Calculated properties

With rev-vdW-DF2, we obtain for the band of the bend of CH bonded to two C and Rh (mixed with the C-C stretch of CH bonded to two C and Rh; the 4th highest in wavenumber of 6 such; 2 modes per cell) at the reacting site before the step C5H5* + H* → CpH (earlier: CpH dissociates at a bond to H) on bare Rh(111) (1.0 nm² cell) (remark: such values missed their lab check in r2SCAN+rVV10) a mean harmonic wavenumber weighted by IR intensity of 925 cm-1.

Calculations on the removal of one surface atom as NbH(g) on bare NbN(100) following hydrogen adsorption, 20.6 × 10¹⁴ cm⁻² H added (surface unit cell of 0.78 nm²) with RPBE//r2SCAN+rVV10 (remark: not checked against measurements; a rebuilt layer, which a real surface needn't reach; an upper bound) yield an energy required for removal at the least strongly held site found, any ligands being taken from the surface of 7.31 eV.

Calculations on the W/o-ZrO$_{2}$/W stack in short circuit ((001)-oriented Pca2_1 film, (110)-oriented metal) (8 cation planes thick, bcc W strained to fit the film, abrupt single-domain model, polarization counted from cubic fluorite, with 1 O removed for each outermost cation at its top interface) with PBEsol on r2SCAN+rVV10 geometries (remark: not checked against measurements) yield a shift in the average of the top and bottom electron barriers on switching the polarization from down to up of -0.57 eV and a [E(P↑) − E(P↓)]/A of 0.37 J/m².

With r2SCAN on HSE06 geometries, we obtain for a pair made of nitrogen-site phosphorus and gallium-site cadmium in α-GaN (charge 0, spin 1/2, about Cs symmetry, nucleus: Ga with 4 N at 1.92 to 1.96 Å, 5.04 Å from the atom with the most spin, mean of 2 alike) a ⁶⁹Ga quadrupole coupling constant of 8.73 MHz and an integrated spin magnetization in the atom's Voronoi volume of 0.004 electrons.

Calculations on the aqueous cleavage of the Si-Br bond of Si(SiH3)3-Br (a cluster model of silicon after a halogen's etch) by F⁻ (no further explicit waters, etchant at 1 mol/L, direct path with no adduct) with ωB97M-V/SMD//B3LYP-D4 (remark: this method missed its lab check; no saddle was found, so a constrained structure stands in for it; with so few waters the separated reactants lie too high, so the etchant seems too reactive) yield a free-energy barrier from the separated reactants for Si–F bond formation and Si–Br bond cleavage at 25 °C of 19.2 kJ/mol.

With HSE06 (partly with r2SCAN force constants) + T-matrix, we obtain for Ba on Al's site in alpha-Al2O3 (R-3c) (charge -1, Ba relaxed off the site) (remark: not checked against measurements; the defect's scattering is probably a little low; a charged defect's resonance can depend on the cell's size) a minimum resonant phonon-scattering frequency, sharp or broad, from the phase shifts δ(ω) of 3.8 THz.

Calculations on the band of the symmetric Si-C stretch of CH3 bonded to Si (mixed with the Al-N stretch of NH bonded to Al and Si; Si-N stretch of NH bonded to Al and Si; the lower in wavenumber of 2 such; one mode per cell) at the reacting site after the step N-H* + SiMe3(NMe2) → N-SiMe3* + HNMe2 on AlN(10-10) with NH$_{2}$ and H coadsorbed one per site on all first-layer Al and N atoms respectively (0.9 nm² supercell) with r2SCAN+rVV10 (remark: the product may have lower forms; less sure, as it couples to atoms that were held) yield a relative contribution of the named vibration to the band of 23 %.

Calculations on the reaction Zn (adatom) + In (top layer) → Zn (top layer) + In (adatom) (incorporation of an adatom) on clean InP(110) (1.47 nm² cell) with rev-vdW-DF2//r2SCAN+rVV10 (remark: not checked against measurements) yield an E$_{incorp}$ (negative if energetically favourable) of -0.65 eV.

Calculations on the reaction Ir(MeCp)(cod)* → Ir(cod)* + (MeCp)* on Ir(111) precovered with 5.6 CO per nm² (1.61 nm² cell, cod: 1,5-cyclooctadiene) with RPBE//rev-vdW-DF2 (remark: DFT didn't follow the whole path) yield a TS energy vs. gas-phase reactant of 2.82 eV.

Calculations on Si$_{2}$H$_{6}$* → 2 SiH$_{3}$* over Co–Si-terminated CoSi(100) bearing 3.4 CH$_{2}$CHCH$_{2}$ per nm² (1.17 nm² surface supercell) with optB88-vdW//rev-vdW-DF2 (remark: the same calculation in rev-vdW-DF2 missed its lab check on clean surfaces' barriers; the layer rearranges into a higher form than its reference, and a lower one may exist; an adsorbed state may be short-lived; it may split as it lands; only an estimate, as no saddle converged) yield an E$_{a}$ from the adsorbed reactant of 0.95 eV.

With a mean-field microkinetic model on RPBE//rev-vdW-DF2 (worse than guessing on published processes), we obtain for thermal ALD of CuAl2 on Al-terminated θ-CuAl2(001) from [Cu(Me-amd)]2, then Al(CH3)3, then H2 (doses: 10 Pa for 2 s then 100 Pa for 10 s then 100 Pa for 10 s, with 5 s purges, Me-amd: N,N'-dimethylacetamidinate) (remark: this model missed its lab check; growth from the precursor alone may be false; the precursor already loosens a ligand as it lands; the model has no sink for the precursor's carbon, so any that stays limits growth; saturation is unsure, as dense layers rebuild the surface; no growth of CuAl2, with solid AlN favoured; that may be false, as this functional puts deposition too far uphill; the co-reactant alone keeps depositing its own metal; not yet steady) a net Cu atom uptake per ALD cycle at 400 °C of 0.018 atoms/nm².

With r2SCAN-D4/SMD//B3LYP-D4, we obtain for the aqueous cleavage of the Si-O bond of SiF3-OAl(OH)2(H2O) (a cluster model of a silicate of Al) by H3PO4 (3 further explicit waters, etchant at 1 mol/L, associative path) (remark: this method missed its lab check; the change with temperature is unreliable; the metal has fewer neighbors than in many solids, so may react far more easily than its film; the metal may hold too few waters; forms with a further bridge, which can be much lower, were left out) a lg(k/s⁻¹) per bond from Eyring theory at 80 °C and c(etchant) = 1 mol/L of 6.7 and a lg(k/s⁻¹) per bond from Eyring theory at 160 °C and c(etchant) = 1 mol/L of 7.9.

With HSE06 ΔSCF on r2SCAN+rVV10 geometries, we obtain for a Hf atom (bonded to 11 C and O, and to F of the surface) of intact adsorbed Hf(MeCp)2Me(OMe) on a-SiO$_{2}$ (4.1 F/nm²) (θ = 0.69 nm⁻²) (remark: not checked against measurements; one small patch, and a learned potential made the glass; the surface is metastable, as it has a lower form; partly dissociated, with a bond stretched by over 18%; less sure for a transition metal in a compound) a core-level Hf 4f7/2 binding-energy shift (relative to Hf bonded to O and 11 C in gaseous Hf(MeCp)2Me(OMe)) of 1.02 eV.

With HSE06-D3(BJ)//r2SCAN+rVV10, we obtain for the reaction Hf* + 4 F* + SiCl4(g) → Hf vacancy + HfF3Cl(g) + SiFCl3(g) at a top Hf atom (originally bonded to 6 F; already out on the surface, 6.3 Å from its lattice site) on fluorinated m-HfO$_{2}$(-111) with 18.3 F/nm² (rebuilt surface structure, A$_{cell}$ = 1.31 nm²) (remark: r2SCAN+rVV10 missed its lab check on which materials etch; the surface has many rebuilt forms, and lower ones may exist; the surface is metastable, as it has a lower form) an energy change of the overall reaction per etched atom of 2.15 eV.

With CCSD(T)//ωB97X-D3(BJ), we obtain for the gas-phase dissociative electron attachment e⁻ + GeH3(NHtBu) → GeH2(NHtBu)⁻ + H (remark: not checked against measurements) a thermodynamic energy threshold E$_{thr}$ at 0 K of 1.91 eV.

Calculations on Al$_{2}$Pt (Fm-3m, #225) (fluorite, under uniaxial compressive stress in the [100] direction) with DFT-r2SCAN (remark: past the first instability in r2SCAN) yield a [010] lateral strain at a longitudinal compressive strain of 24% of 9.7 %, a [010] lateral strain at a longitudinal compressive strain of 26% of 10.4 %, a [010] lateral strain at a longitudinal compressive strain of 28% of 11.2 % and a [010] lateral strain at a longitudinal compressive strain of 30% of 12.1 %.

Calculations on titanium-site cadmium in TiSi (Pnma, #62) with DFT-r2SCAN yield a partial charge on cadmium from Bader analysis of 0.28 e, a local magnetic moment on Cd of 0 μ_B, a relaxation volume of 7.5 Å3, a minimum Cd-Si distance of 2.57 Å and a minimum Cd-Ti distance of 3.10 Å.

With PBEsol on HSE06 geometries, we obtain for a pair made of a copper interstitial defect and hafnium-site aluminum in baddeleyite-type HfO$_{2}$ (charge -1, spin 1/2, about C1 symmetry, nucleus: O with 4 Hf at 2.13 to 2.28 Å, 3.04 Å from the atom with the most spin) (remark: this charge is never the stable one) an isotropic ¹⁷O hyperfine constant A$_{iso}$ of -7.73 MHz, a ¹⁷O anisotropic hfi parameter (A∥ − a)/2 of -6.29 MHz, a ¹⁷O C$_{Q}$ of -0.31 MHz and an integrated spin magnetization in the atom's Voronoi volume of 0.061 electrons.

Calculations on a surface Al atom (bonded to 9 Al, and to Zr of the adsorbate; 0.1 Å above the adsorbate-free surface's top heavy atom; one of 2 alike) beside intact adsorbed Zr(NMe2)4 on uncovered (111) face of aluminum (θ = 0.91 nm⁻²) with RPBE ΔSCF on r2SCAN+rVV10 geometries (remark: its lab check passed, but had no case like this) yield an Al 2p3/2 core-level binding energy (CLBE, Fermi-level reference, aligned to one measured peak) of 72.48 eV and a binding energy offset of the aluminum 2p3/2 photoemission peak from the substrate's own peak of -0.16 eV.

With DFT-r2SCAN, we obtain for cleavage on the (101) plane of TiO2 (I41/amd) (anatase structure, cut between atomic planes 1.18 Å apart, with O outermost on both sides) (remark: not checked against measurements; may depend on the slab's thickness) a relaxed W$_{sep}$ (1×1 cell, total for the two surfaces) of 1.393 J/m².

With DFT-r2SCAN, we obtain for an H atom (of a hydroxyl; nearest O at 0.992 and 1.64 Å; its O has Zn at 2.00 Å (which has 4 O), In at 2.24 Å (5 O), In at 2.52 Å (5 O)) at an O vacancy holding two H (charge +2; as one H on metal and a hydroxyl; the missing O was bonded to 3 In and 1 Zn; nearest metals In at 2.1 Å, In at 2.2 Å, Zn at 2.7 Å, In at 2.7 Å and Zn at 2.9 Å) in amorphous mixed oxide of indium, gallium and zinc in the atomic proportions 3:1:1 (remark: such values missed their lab check, which had only other elements; a learned potential made the glass) a ²H QCC (C_Q) of 0.209 MHz and an asymmetry η$_{Q}$ of the quadrupole coupling tensor of 0.01.

With DD-RSH-CAM, we obtain for interstitial N in 2H-MoS2 (P63/mmc) (remark: a lower state may be missing; this method missed its lab check on levels) a zero-phonon line energy E$_{ZPL}$ for capture of an electron by the defect with charge 0 of 0.71 eV, a classical energy barrier to non-radiative electron capture by the defect in charge state 0 of 0.78 eV and a PL band maximum ħω_max for radiative capture of a CBM electron in charge state 0 of 0.60 eV.

Calculations on (Ca, Ti) co-doped layered hexagonal AlN with 8.33% Ca and 8.33% Ti on the cation sites, layers held flat (on a wurtzite-phase (0001) template at 0% epitaxial strain, single quasirandom Al$_{40}$Ca$_{4}$Ti$_{4}$N$_{48}$ supercell) with HSE06 on r2SCAN+rVV10 geometries (remark: this method missed its lab check) yield a calculated electronic band gap (counting any defect levels) of 2.15 eV.

With B3LYP-D4/C-PCM with no outer waters, we obtain for [Ag(NO$_{3}$)$_{2}$(H$_{2}$O)$_{2}$]− in water (roughly seesaw, singlet, ligand bound by 2 O; ligand, in any protonation state: nitrate) a highest harmonic frequency of 3805 cm-1.

Calculations on the band of the Mo-O stretch of O bonded to Mo (one mode per cell) at the reacting site after the step MoO2Cl2 → MoO2Cl* + Cl* on pristine β-Ga$_{2}$O$_{3}$(010) (1.4 nm² supercell) with DFT-PBEsol (remark: such values missed their lab check in r2SCAN+rVV10; other bonds also changed, which the equation doesn't show; the product may have lower forms) yield an ω$_{harm}$ of 1021 cm-1.

Calculations on interstitial F at the coincidence interface of Al3Sc(111) with Si-terminated 3C-SiC(111) (one solute atom per 1.16 nm², matched at 4:13 surface cells, rotated by 13.9°, SiC strained by 4.1% and 4.1%) with DFT-PBEsol (remark: not checked against measurements; an idealized interface, with no sites tried inside the SiC) yield a minimum segregation energy over all sites, referenced to an interstitial site in bulk Al$_{3}$Sc (negative = attractive) of -0.83 eV.

Calculations on Ar migration by the interstitial mechanism in cubic Sc2O3 (Ia-3) (path: the lowest for long-range travel, charge 0) with DFT-PBEsol (remark: not checked against measurements) yield a lowest principal component of the activation elastic dipole tensor, transition state minus the orientation average of the ground state (positive if the crystal expands) of -8.5 eV, a middle eigenvalue of ΔP = P$_{saddle}$ − ⟨P$_{ground}$ state⟩, with ⟨ ⟩ the average over orientations (positive for lattice expansion) of 4.4 eV and a max. principal value of the migration dipole tensor, transition state minus orientational average of the ground state (> 0 for expansion) of 9.2 eV.

Calculations on an As vacancy near the heterointerface of In$_{0.5}$Ga$_{0.5}$P grown pseudomorphically on GaAs(001) (interface 1, 4.9 Å into GaAs, 4×Ga coordination) with DFT-HSE06 (remark: one site in one model; this method missed its lab check) yield an effective U for charge state +2 of -0.33 eV, an effective U for charge state +1 of 1.00 eV and an effective U for charge state 0 of -0.10 eV.

With DFT-r2SCAN, we obtain for an Au atom inserted into amorphous HfO$_{2}$ (defect charge -1, energetically preferred site of each cell, arithmetic mean over cells) (remark: a learned potential made the glass) a Bader partial charge of gold of -0.58 e and a net magnetic moment (spin) of 0.0 μ_B.

Calculations on a Ga atom (bonded to 4 O; to 5 O without the defect; 2.17 Å from the defect) at an O vacancy (charge +2; the missing O was bonded to 3 Ga; nearest metals Ga at 2.2 Å, Ga at 2.2 Å, Ga at 2.8 Å, Ga at 2.9 Å and Ga at 3.5 Å) in a-In-Ga-O (cation ratio In:Ga = 1:1) with DFT-r2SCAN (remark: not checked against measurements; a learned potential made the glass; without the cell's charged background, about 0.2 eV higher per unit of positive charge; with the core hole its sign may differ) yield an initial-state contribution to the Ga 1s binding energy shift from the average over Ga atoms in the defect-free film of 0.20 eV and an initial-state Ga 1s core-level shift (CLS) from the same atom's binding energy in the pristine structure of 0.11 eV.

With RPBE, we obtain for diffusion of F along the coincidence interface between Ir(111) and Ti-terminated TiN(111) (16:13 supercell match, relative rotation 13.9°, with the strain (0.8% and 0.8%) applied to TiN) (remark: the same calculation in r2SCAN missed its lab check; an idealized interface; metastable, as the host can rebuild around the defect) an activation energy in the easiest direction minus the bulk value of -0.79 eV and a segregation-corrected activation energy difference, Q$_{gb}$ + E$_{seg}$ − Q$_{bulk}$ (easiest direction) of -3.48 eV.

Calculations on MoCl* → Mo* + Cl* on Si-terminated Mo$_{3}$Si(110) with 5.9 O/nm² precoverage (1.35 nm² surface supercell) with r2SCAN+rVV10//rev-vdW-DF2 (remark: this method puts whole depositions too far uphill; the layer rearranges into a higher form than its reference, and a lower one may exist) yield a ΔE$_{rxn}$ (species adsorbed separately) of 0.90 eV.